DFT results

formula  system  theory  remark  ΔS_subl (T = 298 K, P = 1 bar) [J/(mol K)]
formation of one gas-phase Hg2I4 molecule from 2 formula units of solid HgI2  I41/amd, layered, Z(primitive) = 8  rev-vdW-DF2  this method missed its lab check on differences between like compounds; probably too high, as the crystal has no thermal expansion or disorder  213